Computed values

* the reaction cyclo[CH(SiH2)CHCHCHCH]* → cyclo[CH(SiH)CHCHCHCH]* + H* on Sc/Si-terminated ScSi(010) (axes c < a < b): harmonic transition-state theory on rev-vdW-DF2 (remark: this method missed its lab check on barriers; the program warned about an electronic state) log10 of the forward rate constant in s⁻¹ at 200 °C 6.9, log10 of the forward rate constant in s⁻¹ at 300 °C 8.0, log10 of the forward rate constant in s⁻¹ at 400 °C 8.8, log10 of the reverse rate constant in s⁻¹ at 300 °C, per site at unit coverages 7.8
* the reaction SiClI2* → SiClI* + I* on Si-terminated C49-TiSi2(021) (axes a < c < b): harmonic transition-state theory on RPBE//rev-vdW-DF2 (remark: the surface itself rearranges; an adsorbate has partly split; the barrier may be far too high, as the path may not begin at the reactant's lowest pose) log10 of the forward rate constant in s⁻¹ at 200 °C 12.0, log10 of the forward rate constant in s⁻¹ at 300 °C 12.2, log10 of the forward rate constant in s⁻¹ at 400 °C 12.4
* the reaction Ru(cymene)(chd)* → Ru(chd)* + cymene* on Ru(0001), chd: 1,3-cyclohexadiene, cymene: p-cymene: harmonic transition-state theory on rev-vdW-DF2 (remark: this method missed its lab check on barriers; the path may rise further; only an estimate, as no saddle converged) log10 of the forward rate constant in s⁻¹ at 200 °C 2.3, log10 of the forward rate constant in s⁻¹ at 300 °C 4.1, log10 of the forward rate constant in s⁻¹ at 400 °C 5.4, log10 of the reverse rate constant in s⁻¹ at 300 °C, per site at unit coverages -19.0, log10 of the reactive sticking coefficient at 300 °C 0.0
* CH2C(ads) → CH2(ads) + C(ads) on Ir(211): harmonic transition-state theory on rev-vdW-DF2 (remark: this method missed its lab check on barriers) log10 of the forward rate constant in s⁻¹ at 200 °C -3.1, log10 of the forward rate constant in s⁻¹ at 300 °C -0.2, log10 of the forward rate constant in s⁻¹ at 400 °C 1.8, log10 of the reverse rate constant in s⁻¹ at 300 °C, per site at unit coverages -1.0